DFT results

Q: What does rev-vdW-DF2//r2SCAN+rVV10 give for the reaction In(NMe2)* + F* + HNMe2(g) → In(NMe2)2* + HF(g) at a top In atom (originally bonded to 6 F) on InF3(01-12) (1.17 nm² cell) (remark: not checked against measurements)?
A: The ΔE_uptake of the ligand is 0.77 eV.

Task: estimate the r2SCAN+rVV10 result for Hf0.5Zr0.5O2:Sc (Pca2₁, 6.25% cation-site substitution, 1.56% of O sites vacant for charge balance) (Hf15Zr15Sc2O63 SQS (one configuration), (001) film strained biaxially by +2%, collective polarization reversal, o-t-o path) (remark: the tetragonal structure is distorted).
Answer: average anion displacement relative to the cations 0.504 Å and path-averaged effective charge of an anion -1.87 e

Q: What does DFT (r2SCAN) give for interstitial O in amorphous In-Zn oxide (In:Zn = 1:3) (at a site where it rests at charge 0 as a peroxide ion, with O bonded to Zn at 1.95 Å, In at 2.21 Å, and O bonded to Zn at 1.95 Å, Zn at 2.06 Å, Fermi level at the conduction band minimum, against ½O2) (remark: a learned potential made the glass; not checked against measurements, and a related check on crystals missed; one site in one model; includes a lasting rearrangement of the glass)?
A: The energy of formation for charge state -2 is 0.12 eV.

Q: What does scalar-relativistic Hartree-Fock give for an isolated pair of neutral Be and Hf atoms (lowest electronic state found, relative to the separate atoms) (remark: not checked against measurements)?
A: The interaction energy at a separation of 0.15 Å is 8584.6 eV, the interaction energy at a separation of 0.2 Å is 4735.0 eV, the interaction energy at a separation of 0.25 Å is 2863.7 eV, the interaction energy at a separation of 0.3 Å is 1862.9 eV, the interaction energy at a separation of 0.35 Å is 1270.4 eV and the interaction energy at a separation of 0.4 Å is 889.6 eV.

Task: estimate the rev-vdW-DF2 result for cyclo[C(CHCH3)CHCHCHCHCH]* + O* → cyclo[C(CHCH2)CHCHCHCHCH]* + OH* on Ru(0001) (remark: this method missed its lab check).
Answer: Ea relative to separately adsorbed reactants 1.54 eV

Task: estimate the RPBE on r2SCAN+rVV10 geometries result for Ni (single atom) / free-standing pristine 1L 1T-ZrS2 (remark: not checked against measurements).
Answer: permeation barrier across the sheet, referenced to the landing site 2.35 eV

Task: estimate the DFT-LDA result for a SrTiO3-based perovskite alloy with 2 Y on the Sr sublattice and 2 Al on the Ti sublattice per 8 formula units (disorder modeled by one quasirandom supercell at zero stress) (remark: not checked against measurements).
Answer: energy measured from the phase-separated perovskites 0.75 SrTiO3 + 0.25 YAlO3 142.1 meV per formula unit

Q: What does RPBE on r2SCAN geometries give for an added Hg atom in a-Pd78Cu6Si16 (starting positions at the largest voids, after relaxation, mean over sites) (remark: not checked against measurements; a learned potential made the glass)?
A: The formation energy with μ_Hg = E(bulk Hg) is 0.76 eV and the E_sol at the saddle point of the easiest hop, referenced to bulk Hg is 1.42 eV.

Q: What does HSE06 on r2SCAN geometries give for an O atom (bonded to 2 In and 2 Zn at 1.90 to 2.33 Å) in reduced-density amorphous InGaZnO4 (ρ = 5.53 g cm⁻³) (pristine, quenched model 6) (remark: such values missed their lab check; a learned potential made the glass)?
A: The ¹⁷O quadrupolar coupling constant C_Q is 2.58 MHz.

Task: estimate the RPBE on r2SCAN geometries result for Mo diffusion by exchange with a vacancy in ditungsten carbide (space group P-31m) (substitutional on the W site, paired with V_W) (remark: not checked against measurements; activation energies built on it missed their lab check).
Answer: migration barrier Em (∥ [001]) 2.79 eV, upper bound on the barrier to 3D long-range migration, Em 3.04 eV and maximum saddle-point energy of the dopant-moving jumps, with the lowest dopant–vacancy pair as zero 2.53 eV

Q: What does r2SCAN ΔSCF on r2SCAN+rVV10 geometries give for an O atom (in a molecule with no bond to the surface; bonded to C; accepting 2 H bonds from O) of intact adsorbed MeCHO on (101) face of alpha-cristobalite SiO2 carrying 4.9 hydroxyls per square nanometre as single silanols (at a coverage of 0.61/nm²) (remark: not checked against measurements; at best metastable, as a reacted form is lower)?
A: The initial-state part of the O 1s shift (relative to O bonded to C in gaseous MeCHO) is 1.50 eV.

Q: What does DFT (r2SCAN) give for diffusion of the Al self-interstitial along the coincidence interface of Al3Sc(111) with Ti-terminated TiN(111) (near-coincidence 1:4 cell, rotated through 0°, TiN layer under -3.4% and -3.4% in-plane strain) (remark: this method missed its lab check; an idealized interface)?
A: The ΔEm ([10-1]) is 0.11 eV, the ΔEm ([-12-1]) is 0.11 eV, the lowest-direction migration energy relative to bulk is 0.03 eV and the migration barrier in the easiest direction minus the bulk's, plus the segregation energy is -0.58 eV.

Task: estimate the hybrid DFT (HSE06) result for HfO2:Sb (Pca2₁, 18.8% cation-site substitution, 4.69% of O sites vacant for charge balance) (unstressed, disorder represented by a single Hf26Sb6O61 quasirandom cell) (remark: not checked against measurements).
Answer: unit-cell parameter a 5.341 Å, b lattice parameter 5.086 Å and lattice parameter c 5.129 Å

Task: estimate the vdW-DF2 result for SiF2 over Ir(111) partly covered by a (2×2) O adlayer of one-quarter monolayer in fcc threefold hollows (non-dissociative adsorption, θ = 0.98 nm⁻²) (remark: a bond of the surface opens).
Answer: shortest interfacial Si-O bond, adsorbate Si to substrate O 1.65 Å

Task: estimate the PBEsol ΔSCF on r2SCAN+rVV10 geometries result for an N atom (bonded to 2 C and Si, and to Mo of the surface) of intact adsorbed SiMe3(NEt2) on uncovered (110) face of molybdenum (at a coverage of 0.89/nm²) (remark: its lab check passed, but had no case like this).
Answer: binding energy of the N 1s photoemission line (zero at the Fermi level, calibrated using one measured line) 399.40 eV

Q: What does LAK ΔSCF on r2SCAN geometries give for an In atom (neighbours O at 2.10, 2.13, 2.14, 2.28 and 2.37 Å; H at 1.91 Å; nearest metal Ga at 3.04 Å; 1.91 Å from the defect) at an O vacancy holding one H (charge -1; as H on metal; the missing O was bonded to 3 In and 1 Zn; nearest metals In at 2.2 Å, In at 2.2 Å, Zn at 2.3 Å, In at 2.3 Å and Ga at 3.2 Å) in amorphous oxide with a metal composition of In:Ga:Zn = 4:2:3 (remark: not checked against measurements; a learned potential made the glass; it may ionize in a larger cell; metals trap two of the electrons, and in HSE06 such forms are almost never as stable as charge +1; without the cell's charged background, about 0.2 eV higher per unit of positive charge)?
A: The In 3d chemical shift in binding energy, referenced to the average of all In sites in the defect-free film is 0.20 eV.

Q: What does ωB97X-D3(BJ) give for the gas-phase oxidative addition WCp2 + CH4 → WH(CH3)Cp2?
A: The ΔSTS (298 K, 1 bar, singlet, step 2 of 2, vs. separated reactants) is -169.5 J/(mol K) and the ΔZPE‡ relative to separated reactants (singlet path, step 2 of 2) is 5.6 kJ/mol.

Q: What does DFT-LDA give for perovskite CdSnO3 (stress-free, space group Pnma, pseudocubic axes a ≤ b ≤ c) (remark: the same calculation in r2SCAN+rVV10 missed its lab check)?
A: The a-axis soft-mode frequency is 86 1/cm, the soft-mode frequency along the b axis is 86 1/cm, the soft-mode frequency along the c axis is 38 1/cm, the Δε_soft/ε_ion along a is 0.11, the relative contribution of the soft mode to the lattice dielectric constant along b is 0.11 and the proportion of the ionic dielectric response along c arising from the soft phonon is 0.92.

Task: estimate the ωB97M-V/SMD//B3LYP-D4 result for the first transition state in the aqueous cleavage of the Si-O bond of Si(OH)3-OTi(OH)3 (a cluster model of a silicate of Ti) by HF2⁻ (3 further explicit waters, etchant at 1 mol/L, associative path; at this point: Si-F forms and H transfer).
Answer: Wiberg bond index of the Si–O bond to the leaving group 0.73, q_IAO(central Si) 1.90 e, IAO charge q(O) of the leaving atom -0.90 e and Wiberg index of the developing Si···F bond 0.21

Q: What does DFT (r2SCAN) give for interstitial Ni in wurtzite GaN (space group P63mc) (in the lowest form on its migration path) (remark: not checked against measurements)?
A: The lowest principal value of the force dipole tensor at defect charge q = 0 (positive when it dilates the crystal) is 13.8 eV, the middle principal value of the elastic dipole tensor Pij at q = 0 (positive = expands the crystal) is 15.1 eV and the maximum eigenvalue of the elastic dipole tensor Pij for q = 0 (positive = expansive) is 19.4 eV.

Task: estimate the rev-vdW-DF2 on r2SCAN+rVV10 geometries result for single Ag atom on freestanding pristine monolayer GaS (remark: not checked against measurements).
Answer: permeation barrier across the sheet, referenced to the landing site 1.35 eV

Q: What does RPBE give for the isolated Cu adatom on Co(0001) at an A step (square microfacet)?
A: The ΔE(terrace → step foot) is -0.511 eV.

Task: estimate the HSE06 on r2SCAN geometries result for a Zn atom (bonded to 4 O at 1.90 to 2.07 Å) in amorphous oxide with a metal composition of In:Ga:Zn = 1:3:2 (pristine, quenched model 4) (remark: such values missed their lab check; a learned potential made the glass).
Answer: QCC C_Q for Zn-67 19.0 MHz

Task: estimate the LDA on r2SCAN+rVV10 geometries result for a t-HfO2 (100) slab in vacuum (P42/nmc, 4 cation layers) (Miller indices referred to a 3.6 × 3.6 × 5.2 Å cell, clean surface) (remark: not checked against measurements).
Answer: polymorph energy of the bulk from which the slab was cut, measured from the monoclinic (P21/c) bulk 114.6 meV per cation

Task: estimate the HSE06 (relaxed in HSE06) + transition-state theory with r2SCAN prefactors result for O-site vacancy in 1:1 In:Ga amorphous oxide (cation atomic ratio) (realization no. 5 of the 180-atom cell) (remark: a learned potential made the glass; not checked against measurements).
Answer: activation energy for defect diffusion (charge +2, 100–400 °C) 0.93 eV and base-10 logarithm of the diffusivity prefactor D0 in cm²/s in the +2 charge state, 100–400 °C -2.0

Task: estimate the r2SCAN+rVV10 result for isolated sulfur adatom on an unsupported 2H-WSe2 monolayer (remark: the same atoms are lower as another defect; not checked against measurements).
Answer: formation energy of the neutral defect relative to α-S 1.44 eV

Q: What does DFT (r2SCAN) give for a C dopant on an O site (CO) in beta-gallium oxide (space group C2/m) (charge -1, at a 3-fold site of O, Cs symmetry, local vibrational mode: the 2nd highest of 2)?
A: The fraction of the mode's kinetic energy localized on the defect's C atom is 0.88, the mode KE fraction on one Ga at 1.87 Å from defect C (higher of 2 values) is 0.04 and the mode KE fraction on one Ga at 1.87 Å from defect C (lower of 2 values) is 0.04.

Q: What does ωB97X-D3(BJ) give for gaseous HfBr(NMe2)⁻ (doublet, anion of: bromo(dimethylamido)hafnium)?
A: The Hf-Br internuclear distance is 2.599 Å, the Hf-N internuclear distance is 2.071 Å and the θ_Br-Hf-N is 157 deg.

Task: estimate the RPBE on r2SCAN geometries result for substitutional Be solute on the Zr site at the (0001) deformation fault (I2) in zirconium (space group P63/mmc) (remark: not checked against measurements).
Answer: ΔE_seg (site adjacent to the fault plane, nearest position, negative = segregation favored) -0.097 eV and ΔE_seg (most favorable site near the fault, negative = segregation favored) -0.101 eV

Q: What does DFT (r2SCAN) give for the vacancy–F complex (VO–FO) in monoclinic zirconia (space group P21/c) (net charge +1, at one O lattice position having 4 Zr atoms 2.15 to 2.27 Å away and another having 3 Zr atoms 2.05 to 2.16 Å away)?
A: The Bader charge of one Zr atom 1.6 Å from the defect center is 2.32 e, the net Bader charge of one oxygen atom located 2.4 Å from the center of the defect, for the lower-valued of 2 kinds of site there is -1.37 e, the Bader charge on a single O atom at 2.4 Å from the defect centre, the higher of 2 distinct values there is -1.31 e, the Bader charge of one O atom 2.5 Å from the defect center is -1.31 e, the Bader charge of one Zr atom 2.7 Å from the defect center is 2.52 e and the Bader charge of one Zr atom 2.9 Å from the defect center is 2.68 e.

Q: What does RPBE at r2SCAN's lattice give for the H–Na complex (H_i–Na_Cu) in cuprite (cuprous oxide) (net charge 0, C1 with pseudo-Cs symmetry)?
A: The average H–Cu bond length over 3 bonds to the defect H is 1.769 Å.

Task: estimate the PBE0-D3(BJ)//ωB97X-D3(BJ) result for gaseous TaCl4(OiPr) (name: tetrachloro(isopropoxo)tantalum) (remark: not checked against measurements).
Answer: first vertical ionization energy 10.27 eV, IP_ad 9.46 eV, vertical electron affinity (VEA) 1.72 eV, adiabatic electron affinity 1.99 eV and first VDE of the corresponding monoanion 2.32 eV